Within transition-state theory on optB88-vdW//r2SCAN+rVV10, the reaction Mo(cht)(CO)3 → Mo(cht)(CO)2* + CO* (Mo(cht)(CO)3 = tricarbonyl(cycloheptatriene)molybdenum) at a full inhibitor layer of butanal (bound by butanal → C4H7O* + ½ H2; 5.9 per nm²) on bare Mo(110) (1.54 nm² cell, gas at 10 Pa) (remark: not checked against measurements; from a constrained structure, not a true saddle; with estimated vibrations) is found to have a log10 of the rate constant of the reaction from the adsorbed state in s⁻¹ (250 °C) of -34.1.